Calculated properties

At the transition-state theory on rev-vdW-DF2//r2SCAN+rVV10 level, the ligand transfer F* + TiCl4 → Cl* + TiFCl3, which hands Cl to a top Ga atom (originally bonded to 3 F and 2 O; already with 1 Cl in place of as many F) on F-terminated β-Ga2O3(010) (11.6 F/nm²) (1.37 nm² cell) (remark: r2SCAN+rVV10 missed its lab check on barriers; a higher saddle may lie on the way; a lower path may exist; the surface is metastable, as it has a lower form) shows a log10 of the pseudo-first-order rate constant in s⁻¹ per free site, from the gas at 1 Torr and 150 °C of 1.6, a log10 of the pseudo-first-order rate constant in s⁻¹ per free site, from the gas at 1 Torr and 250 °C of 1.2, a log10 of the pseudo-first-order rate constant in s⁻¹ per free site, from the gas at 1 Torr and 350 °C of 1.0, a lg(k/s⁻¹) at 150 °C, reactant already adsorbed of 3.2, a lg(k/s⁻¹) at 250 °C, reactant already adsorbed of 4.8 and a lg(k/s⁻¹) at 350 °C, reactant already adsorbed of 5.9.

At the transition-state theory on r2SCAN+rVV10 level, the reaction Ge2H6(g) → Ge2H5* + H* (dissociative adsorption) at the two atoms of one dimer (bare Ge and bare Ge) on hydrogen-passivated (2×1) reconstruction of the germanium (001) surface, outside the reaction site (2.56 nm² cell) (remark: this method missed its lab check on barriers) shows a lg(r/s⁻¹) per free surface site, gas → TS, 1 Torr, 300 °C of 1.1, a lg(r/s⁻¹) per free surface site, gas → TS, 1 Torr, 400 °C of 1.1, a lg(r/s⁻¹) per free surface site, gas → TS, 1 Torr, 500 °C of 1.2, a common logarithm of the rate constant in s⁻¹ for the adsorbed reactant to cross the barrier at 300 °C of 7.8, a common logarithm of the rate constant in s⁻¹ for the adsorbed reactant to cross the barrier at 400 °C of 8.5 and a common logarithm of the rate constant in s⁻¹ for the adsorbed reactant to cross the barrier at 500 °C of 9.0.